formula; system; method; remark; log10 of the upper-bound first-order rate constant (s⁻¹) at 300 °C under 100 Pa of N2
gas-phase reaction Co(iPr-amd)2 → Co(CH3CH(CH3)NC(CH3)NCHCH3)(iPr-amd) + CH3; iPr-amd: N,N'-diisopropylacetamidinate; a collision-limit estimate on PBE0-D3(BJ) with Lindemann falloff; "not checked against measurements; a ground state's spin is unsure"; -8.4
gas-phase reaction HfCpCl3 → HfCpCl2 + Cl; -; a collision-limit estimate on PBE0-D3(BJ) with Lindemann falloff; not checked against measurements; -26.0